Formula & Space group & System & Method & Remark & Result \\
\hline
In3AlAsSb3 & P3m1 & - & PET-OMAD-S (machine-learned potential) & - & arithmetic mean of the Voigt and Reuss shear moduli 21.64 GPa; E_VRH 56.10 GPa; C11 74.87 GPa; C12 33.70 GPa; C13 26.47 GPa; C33 90.08 GPa \\
CaCuO2 & P4/mmm & +1% biaxial strain in the (100) plane & PBEsol & - & V/N 11.7 Å^3/atom \\
AlInTi₂C & P4/mmm, No. 123 & at the lattice parameters of Sc₂InAlC & MS2 & - & calculated band gap 0.00 eV \\
LaZnGaAl2 & Imm2 & - & MACE-MPA-0 (machine-learned potential) & - & arithmetic mean of the Voigt and Reuss shear moduli 42.11 GPa; E_VRH 106.0 GPa; Poisson's ratio (Voigt–Reuss–Hill average) 0.259; isotropic aggregate V_P 4.924 km s⁻¹; transverse elastic wave velocity in the polycrystal 2.808 km s⁻¹; θ_D from the mean sound velocity 340.1 K \\
GaIn₅Rh₄Ru₂ & I4mm, No. 107 & - & HSE06 & - & calculated band gap 0.00 eV \\
In₆AsP₃Sb₂ & P1, No. 1 & - & PET-MAD-S 1.6+D3(BJ) (machine-learned potential) & - & θ_D from the mean sound velocity 235.8 K \\
Tl2ZrF6 & P-3m1 & +2% biaxial strain in the (0001) plane & SevenNet-l3i5 (machine-learned potential) & - & E_strained − E_unstrained 1.745 meV atom⁻¹; mean biaxial stress (tension positive) 0.706 GPa \\
Ga₅N₃P₂ & R3̄m, No. 166 & - & PET-OMAD-S (machine-learned potential) & - & arithmetic mean of the Voigt and Reuss shear moduli 54.61 GPa; E_VRH 145.8 GPa; C11 206.9 GPa; C12 139.5 GPa; C13 90.33 GPa; C33 269.6 GPa \\
InPd₅Sb & P4/mmm, No. 123 & - & r2SCAN+rVV10 & - & V/N 17.1 Å^3/atom \\
MgCdSTe & Pmm2 & -3% biaxial strain in the (001) plane & r2SCAN & - & calculated direct band gap 1.440 eV \\
Mg₂SrSi₂ & I4/mmm, No. 139 & - & PBEsol & - & K_0 55 GPa \\
Rb₃VO₄ (rubidium orthovanadate) & I4̄2m, No. 121 & - & r2SCAN & - & lowest Γ-point phonon frequency excluding acoustic modes (imaginary reported as negative) 15.41 1/cm; average high-frequency dielectric constant 2.555; polarization-averaged long-wavelength refractive index 1.598; linear birefringence (e-ray index minus o-ray index) 0.000 \\
MoNa₂Br₆ & R3̄, No. 148 & under uniaxial strain of -1.5% in the [112̄0] direction & HISS & - & largest single-site spin moment (m_max) 1.694 Bohr magnetons \\
Hg4SSe2Te & I-42m & - & PET-MAD-S 1.6+D3(BJ) (machine-learned potential) & without LO-TO splitting & highest Γ-point phonon frequency 240 1/cm \\
MgTaIr2 & Fm-3m & - & CHGNet 0.3.0 (machine-learned potential) & - & lowest Γ-point phonon frequency excluding acoustic modes (imaginary reported as negative) 68.78 1/cm \\
RaLi₂GeSe₄ & I4̄2m, No. 121 & (001) in-plane biaxial strain of +1.6%, no out-of-plane cell relaxation & PET-MAD-S 1.6 (machine-learned potential) & - & E_strained − E_unstrained 3.575 meV atom⁻¹; mean biaxial stress (tension positive) 1.255 GPa \\